First-principles data

r2SCAN on HSE06 geometries predicts that interstitial Ti in wurtzite GaN [P63mc] (charge +1, spin 3/2, about C3v symmetry, nucleus: Ga with 4 N at 1.95 to 1.96 Å, 3.8 Å from the atom with the most spin, mean of 3 alike) (remark: the ground state is unsure; the isotropic part lacks core polarization; in a test radical the isotropic part was over 25% off the all-electron value) has a ⁶⁹Ga isotropic hyperfine coupling of 25.2 MHz and a b(⁶⁹Ga) (axial hf term, A∥ = a + 2b) of 0.66 MHz.